Computed values

Zr(NEtMe)4 adsorbed on GaN(0001), with OH on three in four of the top Ga atoms and H2O on the rest, molecular adsorption, coverage 0.95 nm⁻² | r²SCAN+rVV10 (remark: not checked against measurements; the slab has an unscreened polarization field; the surface is metastable, as it has a lower form; at best metastable, as a reacted form is lower in r2SCAN+rVV10) | adsorption energy (negative if bound): -1.14 eV
chd adsorbed on Ru(0001) precovered with 2.9 CH2CHCH2 per nm², 1.02 nm² cell, chd: 1,3-cyclohexadiene | RPBE//rev-vdW-DF2 (remark: the same calculation in rev-vdW-DF2 missed its lab check on clean surfaces) | adsorption energy (negative if bound): 0.71 eV | change in adsorption energy from the clean surface (positive if weaker): 1.43 eV
CF₄ on Ge(100)-(2×1) where every dimer carries one OH on one atom and one H on the other, the OH always on the same side of the row, molecular adsorption, coverage 0.78 nm⁻² | ωB97M-V//r²SCAN+rVV10 (remark: not checked against measurements) | adsorption energy (negative if bound): -0.25 eV
Zr(NEtMe)4 adsorbed on hydroxylated bixbyite In2O3(111), with 3.4 bridging OH per nm², coverage 0.56 per nm², intact | HSE06-D3//r²SCAN+rVV10 (remark: not checked against measurements; at best metastable, as a reacted form is lower in r2SCAN+rVV10; a bond of the surface opens) | adsorption energy (negative if bound): -1.92 eV
CH₃* on Mo(321) with C5H5 preadsorbed at 2.4 nm⁻², simulation cell of 1.67 nm² in the surface plane | optB88-vdW//rev-vdW-DF2 (remark: the same calculation in rev-vdW-DF2 missed its lab check on clean surfaces; the layer has a lower arrangement that the search missed) | adsorption energy (negative if bound): -2.37 eV
Ni(CH₂CHCH₂)₂ adsorbate on the NiSi(111) slab with mixed Ni–Si termination and a pre-existing Ni adlayer of 7.8 atoms/nm², simulation cell of 1.16 nm² in the surface plane | r²SCAN+rVV10//rev-vdW-DF2 (remark: the same calculation in rev-vdW-DF2 missed its lab check on clean surfaces; an adsorbed state may be short-lived) | adsorption energy (negative if bound): -4.55 eV
W(NtBu)2(NMe2)2 adsorbed on bare bixbyite Y2O3(111), coverage 0.52 per nm², intact | rev-vdW-DF2//r²SCAN+rVV10 (remark: not checked against measurements) | adsorption energy (negative if bound): -2.22 eV
SiCl₄ adsorbed on (112)-oriented, Si-terminated tetragonal WSi₂ after prior adsorption of 6.4 Br atoms/nm², simulation cell of 1.24 nm² in the surface plane | r²SCAN+rVV10//rev-vdW-DF2 (remark: the same calculation in rev-vdW-DF2 missed its lab check on clean surfaces; the surface itself rearranges; the layer rearranges into a lower form than its reference; the layer has a lower arrangement that the search missed) | adsorption energy (negative if bound): -0.30 eV | change in adsorption energy from the clean surface (positive if weaker): 0.13 eV
SiCl₄/Si-covered δ-Ni₂Si(100) (b < a < c, Ni-terminated, 13.4 Si/nm²), simulation cell of 1.05 nm² in the surface plane | r²SCAN+rVV10//rev-vdW-DF2 (remark: the same calculation in rev-vdW-DF2 missed its lab check on clean surfaces) | adsorption energy (negative if bound): -0.45 eV
RhF5 adsorbed on Si-terminated MnP-type RhSi(011) (axes b < a < c) precovered with 7.6 F per nm², 1.58 nm² cell | optB88-vdW//rev-vdW-DF2 (remark: the same calculation in rev-vdW-DF2 missed its lab check on clean surfaces; the surface itself rearranges; the layer rearranges into a higher form than its reference, and a lower one may exist; an adsorbed state may be short-lived; the search may have missed a lower arrangement of the layer) | adsorption energy (negative if bound): -4.45 eV | change in adsorption energy from the clean surface (positive if weaker): 2.52 eV
F2 adsorbed on hydroxylated wurtzite ZnO(10-10), with 3.0 terminal OH, 3.0 bridging OH and 3.0 H2O per nm², coverage 0.75 per nm², intact | r²SCAN+rVV10 (remark: not checked against measurements; at best metastable, as a reacted form is lower in r2SCAN+rVV10) | adsorption energy (negative if bound): -0.24 eV
Al(CH3)2I adsorbed on Al/Cu-terminated η2-CuAl(001) (axes b < c < a) | r²SCAN+rVV10//rev-vdW-DF2 (remark: the same calculation in rev-vdW-DF2 missed its lab check) | adsorption energy (negative if bound): -1.89 eV | formation energy (against Al(s), CH4(g), HI(g) and H2(g)): -1.56 eV